Computed values

Formula & Symmetry & Case & Method & Lattice constant a [Å] & Lattice constant b [Å] & Lattice constant c [Å] & Change in volume per atom [%] \\
\hline
Ag3VTe4 & Pmn21 & Br incorporated on the Te sublattice (Br_{Te}) (site 3 of 3), substitution level 1/16 & r2SCAN & 8.565 & 7.780 & 7.329 & -0.767 \\